First-principles data

crystal	system	functional	remark	log10 k$_f$ (k$_f$ in s⁻¹, ZPE-corrected) at 125 °C	log10 k$_f$ (k$_f$ in s⁻¹, ZPE-corrected) at 400 °C
a C dangling bond (backed by three Si) near the interface of SiO2 on the polar faces of 4H-SiC (model 3)	0.8 Å into the 4H-SiC from interface 2, the C face, (000-1), of 4H-SiC against SiO2, total charge 0, reaction: C-H → bare C + H on a nearby anion	RPBE + transition-state theory with a kT/h prefactor	one path at one site in one model; the same calculation in HSE06 missed its lab check	-23.2	-8.2